Computed values

Ac₂Si₂S₇ (P1̄, No. 2) by r²SCAN → net magnetic moment μ 0.00 μB/atom
Al₃O₄F (Cmcm, No. 63) by PBE0 → net magnetic moment μ 0.00 μB/atom
In17NbMo2TcO36 (P1) by r²SCAN (remark: the magnetic order is undecided) → net magnetic moment μ 0.05 μB/atom
cadmium silicon phosphide (CdSiP₂) (Pna2₁, No. 33) by r2SCAN+rVV10 → net magnetic moment μ 0.00 μB/atom